Computed values

1. HCOOH* → HCO* + OH* elementary step on ruthenium (0001) with 2.5 acac ligands per square nanometre, 1.59 nm² cell, acac: acetylacetonate: r2SCAN+rVV10//rev-vdW-DF2 (remark: the same calculation in rev-vdW-DF2 missed its lab check on clean surfaces' barriers; the clean surface's cell may differ in width) ETS(covered) − ETS(clean), both relative to the gas phase 0.09 eV
2. tantalum nitride (TaN) (P-62m, No. 189), silicon-for-tantalum substitution, the lowest of the inequivalent sites: optB86b-vdW on r2SCAN geometries (remark: not checked against measurements; may not be converged with the cell's size) solution energy of Si relative to bulk Si and bulk Ta 2.65 eV
3. As-vacancy defect close to the HfO2-on-GaAs(001) interface (GaAs termination: Ga), 7.6 Å into the GaAs from interface 1, the upper cation-terminated (001) face of GaAs against HfO2, at a site bonded to 4 Ga: TASK (remark: one site in one model; shallow levels aren't counted; the defect moves or rebonds away from this site) stable charge state q at EF = EV (GaAs) 1 e, lowest-energy charge state with the Fermi level at the GaAs CBM -3 e
4. 1L-NbOI2 (NbOI2-type), at -1% biaxial strain, relaxed from a polar start: DFT (r2SCAN) (remark: the same calculation in r2SCAN+rVV10 missed its lab check) metal off-centring along the M–O chain axis 0.089 Å
5. w-aluminum nitride, complex formed by a germanium-for-aluminum substitution and an yttrium-for-aluminum substitution, charge 0, spin 1/2, about C1 symmetry, nucleus: N with 2 Al at 1.83 to 1.84 Å, 1 Ge at 1.91 Å and 1 Y at 2.19 Å, 1.91 Å from the atom with the most spin: DD-PBE0 on HSE06 geometries (remark: this charge is never the stable one; the sign means little, as η is near 1) quadrupolar coupling constant CQ for nitrogen-14 -2.07 MHz
6. wurtzite gallium nitride, complex formed by a magnesium-for-gallium substitution and the beryllium interstitial, in its lowest form at each charge: hybrid DFT (HSE06) (remark: not checked against measurements) relaxation volume in charge state +1 with the Fermi level at the valence band maximum 7.5 Å^3, defect relaxation volume in charge state +1 at EF = E_CBM 13.6 Å^3, formation energy shift per percent of tensile biaxial (001) strain, q = +1, at EF = EV -103 meV/%, strain derivative of the defect formation energy for uniaxial stress along [100] (tensile strain positive), charge state +1, EF at the VBM, minimum over defect orientations -44 meV/%, maximum strain derivative of the defect formation energy over orientations, uniaxial tension along [100], charge state +1, Fermi level at the VBM -17 meV/%
7. amorphous oxide with a metal composition of In:Ga:Zn = 2:1:1, O atom (neighbours Ga at 1.83 Å (which has 4 O), In at 2.13 Å (5 O), In at 2.16 Å (5 O)), defect-free, quenched sample 7, 1 eV broadening, energy scale calibrated to ZnO's measured peak: LAK with a full core hole on r2SCAN geometries (remark: not checked against measurements; a learned potential made the glass) X-ray absorption cross-section σ at O K-edge peak 1 of 4 1.01 Mb, maximum cross-section σ_max of O K-edge absorption peak 2 of 4 0.99 Mb, σ_peak (O K-edge XAS, peak 3 of 4) 0.75 Mb, O K-edge NEXAFS peak height (absolute cross section, 4th of 4 peaks) 0.43 Mb
8. bare Cu2O(111), O atom (in CH3O3S; bonded to S, and to Cu of the surface) of reacted MeSO3H (split into CH3O3S (on Cu) and H (on O)), coverage 0.81 per nm²: r2SCAN on r2SCAN+rVV10 geometries (remark: another termination may be more stable; the surface is metastable, as it has a lower form; includes a rearrangement of the slab; other products may be lower) Bader charge on O in the ground state -1.31 e, Bader charge of O with the core hole (hole charge included) -0.77 e, ΔN_Bader of the adsorbate (core-hole state minus ground state, overestimates charge transfer) 0.22
9. otherwise hydrogen-terminated diamond(110), reaction Br* + H* → HBr(g) (recombinative desorption) at two bonded surface atoms (C-Br and C-H), 1.07 nm² cell: RPBE//r2SCAN+rVV10 (remark: not checked against measurements; the surface rearranged as it relaxed) net reaction energy to the desorbed, separated products 1.75 eV
10. wurtzite Al0.67Sc0.33N with 2.08% Hf on the cation sublattice and 2.08% C on the anion sublattice, stress-free, one quasi-random Al31Sc16HfCN47 cell, uniform polarization reversal through the layered hexagonal structure: DFT (LDA) (remark: not checked against measurements) energy barrier to polarisation reversal, ΔEb 43.4 meV per formula unit, energy difference between the reversed and initial states at fixed dopant positions 8.2 meV per formula unit, Psp (half the switching charge along c) 101.6 μC/cm²
11. gaseous SnO(OH)2, name: dihydroxooxotin: binary-encounter-Bethe (BEB) theory on G0W0 levels//ωB97X-D3(BJ) (remark: not checked against measurements) total ionisation cross section σ_ion for 12 eV electrons 0.254 Å², total ionisation cross section σ_ion for 15 eV electrons 1.20 Å², total ionisation cross section σ_ion for 20 eV electrons 3.12 Å², total ionisation cross section σ_ion for 30 eV electrons 5.92 Å², total ionisation cross section σ_ion for 50 eV electrons 8.49 Å², total ionisation cross section σ_ion for 70 eV electrons 9.24 Å²
12. amorphous In3GaZn2O8 capped with amorphous HfO2, Ga atom (bonded to 1 H at 1.69 Å and 3 O at 1.79 to 1.85 Å; bonded to the added H; 1.0 Å into the amorphous In3GaZn2O8 from the interface) at an O vacancy with added 2 H (charge +2; 0.4 Å into the amorphous In3GaZn2O8 from the interface) in a stack: r2SCAN ΔSCF on HSE06 geometries (remark: atoms' shifts narrowly missed their lab check; one small model of the interface) Ga 2p XPS peak shift toward higher binding energy from the average position inside the amorphous In3GaZn2O8 before the defect is introduced 0.93 eV